DFT results

We ran PET-OMat-S (machine-learned potential) on WMoGe2Si2 (Amm2, No. 38) and found that its average volume per atom is 14.5 Å³/atom.
We ran MACE-MPA-0 (machine-learned potential) on Al2PAs (R3m, No. 160) and found that its average volume per atom is 21.9 Å³/atom.
When Au6CdZrS6 (R3, No. 146) is calculated with WC, the average volume per atom is 21.6 Å³/atom.
We ran PET-OMat-S (machine-learned potential) on CoTa3S6 (P6322) and found that its average volume per atom is 16.9 Å³/atom.